We ran RPBE + Boltzmann transport with electron-phonon scattering on Pb3Y (Pm-3m) (remark: the same calculation in r2SCAN missed its lab check on Hall coefficients for a constant mean free path; may not be converged) and found that its ordinary Hall effect (OHE) coefficient at 295 K (weak field, negative for electrons) is 0.707 ×10⁻¹⁰ m³/C and its Hall mobility limited by electron-phonon scattering at T = 295 K is 2.1 cm²/(V s).

We ran r²SCAN on an In atom (neighbours O at 2.03, 2.05, 2.14, 2.16 and 2.62 Å; nearest metal Zn at 3.12 Å; 4.28 Å from the defect) at an O vacancy (charge +1; the missing O was bonded to 2 Ga and 1 Zn; nearest metals Ga at 1.9 Å, Zn at 2.6 Å, Ga at 2.9 Å, Zn at 3.1 Å and Zn at 3.2 Å) in amorphous In-Ga-Zn oxide (In:Ga:Zn = 1:1:2) (remark: not checked against measurements; a learned potential made the glass; this method's Ga and In couplings were 30 to 70% too small in two measured radicals; the isotropic part lacks core polarization; this form is never the stable one in HSE06) and found that its isotropic hyperfine parameter a for In-115 is 64.4 MHz, its ¹¹⁵In hyperfine interaction along the principal axis of weakest coupling is 62.5 MHz, its principal ¹¹⁵In hyperfine coupling constant of intermediate magnitude is 63.0 MHz and its principal ¹¹⁵In hyperfine coupling constant of greatest magnitude is 67.7 MHz.

When the reaction Mo(cht)(CO)3 → Mo(cht)(CO)2* + CO* (Mo(cht)(CO)3 = tricarbonyl(cycloheptatriene)molybdenum) at a full inhibitor layer of butanethiol (bound by BuSH → C4H9S* + ½ H2; 5.6 per nm²), less one molecule per cell, on bare TiN(100) surface (1.78 nm² supercell, gas pressure 10 Pa) is calculated with transition-state theory on rev-vdW-DF2//r2SCAN+rVV10 (remark: not checked against measurements; from a constrained structure, not a true saddle; the final products' energy is unknown; the reference layer relaxed to a lower form; with estimated vibrations), the log10 of the net rate per site in s⁻¹ at 150 °C, ignoring competing reactions is -51.0, the log10 of the net rate per site in s⁻¹ at 250 °C, ignoring competing reactions is -41.9 and the log10 of the net rate per site in s⁻¹ at 350 °C, ignoring competing reactions is -35.6.

We ran r²SCAN on gadolinium-doped ZrO2, monoclinic P21/c polymorph, 18.8% cation-site substitution, 4.69% of O sites vacant as compensation (zero external stress, random alloy modelled by one Zr26Gd6O61 SQS) (remark: not checked against measurements; the polar phase is strongly distorted; a more distorted form of the stress-free polar phase is lower) and found that its ΔE relative to the polar Pca2_1 phase is -21.4 meV per formula unit.

When an In atom (bonded to 6 O at 2.11 to 2.40 Å) in underdense amorphous InGaZnO4 of density 5.24 g/cm³ (melt-quench model no. 1, without defects) is calculated with r2SCAN with semicore states (remark: such values missed their lab check, which had only other elements; a learned potential made the glass; the sign means little, as η is near 1), the nuclear quadrupole interaction constant C_Q(¹¹⁵In) is -111 MHz.

When an adatom of Se on free-standing puckered monolayer SnSe is calculated with HSE (remark: such values missed their lab check), the ε(+2/0) − E_v is -0.07 eV, the E_c − ε(+2/0) is 1.67 eV, the ε(+2/0) vs. vacuum is -4.84 eV, the ε(0/-2) − E_v is 1.09 eV, the E_c − ε(0/-2) is 0.51 eV and the ε(0/-2) vs. vacuum is -3.69 eV.

When the electron-induced heterolytic cleavage InFBr2 → InFBr⁺ + Br⁻ in the gas phase is calculated with r2SCAN-D4//ωB97X-D3(BJ) (remark: not checked against measurements), the E_th (thermochemical, 0 K) is 8.21 eV.

When a Si atom (in Cl2H2NSi; bonded to N and 2 Cl, and to N of the surface) of the adsorbed product of the step N-SiCl3* + NH3 → N-SiCl2(NH2)* + HCl (earlier: SiCl4 binds at N-H and loses Cl as HCl) on Si3N4(0001) (β phase, NH2: 6.0 nm⁻², NH: 6.0 nm⁻²) (areal coverage of 0.67 per square nanometer) is calculated with HSE06 ΔSCF on r2SCAN+rVV10 geometries (remark: its lab check passed, but had no case like this; the product may have lower forms), the binding energy E_b of the silicon 2p3/2 level with respect to the vacuum level of the surface without adsorbates (calibrated to one measured line) is 106.50 eV and the ΔBE(Si 2p3/2) vs. the substrate peak is 1.82 eV.

We ran r2SCAN + SOC + Boltzmann transport on Nb2B3 (Cmcm) (remark: the same calculation in r2SCAN missed its lab check) and found that its phonon-limited electron mean free path at 295 K along the a axis, calculated as ρλ divided by the phonon-limited resistivity is 9.04 nm, its λ_b at 295 K, electron mean free path from (ρλ)_b/ρ_ph,b is 8.77 nm, its c-axis electron mean free path at 295 K, ρλ/ρ_ph is 9.65 nm, its a-axis electron mean free path at 295 K (current-weighted average) is 10.0 nm, its λ_e along b (current-weighted, T = 295 K) is 9.57 nm and its electron mean free path along [001], weighted by contribution to the current, at 295 K is 10.5 nm.

We ran GGA-PBEsol on SnNi2Hf2 (P4/mbm) (after r2SCAN structural relaxation) and found that its ballistic conductance per unit area across the (001) plane is 0.700 ×10¹⁵ S/m², its ballistic conductance per unit area across the (100) plane is 0.277 ×10¹⁵ S/m², its ballistic conductance per unit area across the (110) plane is 0.266 ×10¹⁵ S/m², its ballistic conductance per unit area across the (101) plane is 0.647 ×10¹⁵ S/m² and its ballistic conductance per unit area across the (111) plane is 0.607 ×10¹⁵ S/m².

We ran LC-ωPBE-D3(BJ)/SMD//B3LYP-D4 on the aqueous cleavage of the Ge-Ge bond of GeH3-GeH3 (a cluster model of germanium) by water (3 further explicit waters, in pure water, direct path with no adduct) (remark: this method missed its lab check; rough, as its top isn't a saddle; ωB97M-V's barriers for Ge and SiGe are far above those from measured etch rates) and found that its ΔG‡(25 °C, largest rise from reactants or any earlier minimum) is 182.2 kJ mol⁻¹ and its log10 of the reaction rate per bond in 1/s from the Eyring equation for pure water at 25 °C is -19.1.

When the reaction O-H* + MoO2Cl2 → O-MoO2Cl* + HCl at a full inhibitor layer of butylphosphonic acid (bound by BuPO3H2 + OH* → PC4H10O3* + H2O; 5.4 per nm²), less one molecule per cell, on a-Al2O3 (7.2 OH/nm²) (1.11 nm² supercell, gas pressure 10 Pa) is calculated with transition-state theory on rev-vdW-DF2//r2SCAN+rVV10 (remark: not checked against measurements; a higher saddle may lie on the way; one patch of a glass that a learned potential made; the reference layer relaxed to a lower form; the slab has a lower form; with estimated vibrations), the base-10 logarithm of the unimolecular rate constant from the adsorbed state in s⁻¹ at 400 °C is 6.2.

When gaseous MoCl5(PH3) is calculated with PBE0-D3(BJ), the molecular dipole moment is 3.16 D, the HOMO level is -7.38 eV, the calculated H-L gap is 2.59 eV, the zero-point correction is 90.3 kJ mol⁻¹, the S° at T = 298 K is 481 J/(mol K) and the harmonic wavenumber of the strongest infrared band is 377 cm⁻¹.

When the reaction BBB* → B2* + B* on Si-terminated NbSi2(10-12) is calculated with r2SCAN+rVV10//rev-vdW-DF2 (remark: the same calculation in rev-vdW-DF2 missed its lab check; the surface itself rearranges; the saddle has no imaginary mode on a rigid slab), the forward activation barrier from the adsorbed reactant is 0.47 eV.

We ran CCSD(T)//ωB97X-D3(BJ) on the gas-phase dissociative electron attachment e⁻ + InMe2(NCO) → InMe(NCO)⁻ + CH3 (remark: not checked against measurements) and found that its E_th (thermochemical, 0 K) is 0.37 eV.

We ran r²SCAN on a metal with a share of the trapped electrons at an O vacancy holding one H (charge -1; with two electrons trapped on metals) in amorphous In-Ga-Zn oxide (In:Ga:Zn = 5:1:6) (remark: such values missed their lab check; a learned potential made the glass; most sites may ionize in a larger cell; most sites are probably less stable than at charge +1) and found that its ⁶⁷Zn nuclear quadrupole coupling constant C_Q (mean absolute value, 5 sites with Zn in that position) is 13.4 MHz, its lowest absolute value of C_Q(⁶⁷Zn) across 5 Zn-occupied sites is 7.9 MHz, its 5-site maximum of the magnitude of C_Q = eQV_zz/h for Zn-67 where the atom in question is Zn is 19.0 MHz and its ⁶⁷Zn C_Q magnitude std. dev. (1σ, 5 Zn sites) is 4.6 MHz.